DFT results

Compound; Space group; Functional; Refractive index at long wavelengths; Electronic permittivity; Refractive index at 589 nm; Birefringence at long wavelengths; Birefringence at 589 nm; Abbe number
triclinic NaZnHP₂O₇; No. 2; r2SCAN shifted to the HSE06 gap; 1.61; 2.60; 1.62; 0.043; 0.044; 81